Computed values

La3AgO5 (Pbca, No. 61); DFT-r2SCAN; calculated band gap: 3.08 eV
V2Sn (I4/mmm, No. 139); PBEsol+DMFT at 600 K with a fixed double counting, paramagnetic; paramagnet's gap by DMFT: 0.0 eV; mass enhancement by DMFT: 1.40; electronic heat capacity coefficient γ by DMFT, per formula unit: 6.9 mJ/(mol K²); largest instantaneous local moment along one axis by DMFT: 1.97 μB; paramagnet's largest lasting local moment along one axis by DMFT: 0.30 μB